DFT results

MS2 gives HfO2 (P42/nmc) (remark: doubtful: it includes the strain energy of another functional's geometry) an energy relative to the P21/c structure of 50.35 meV/atom. SevenNet-0 (machine-learned potential) gives anatase-type zirconium dioxide an energy relative to the P21/c structure of 18.18 meV/atom.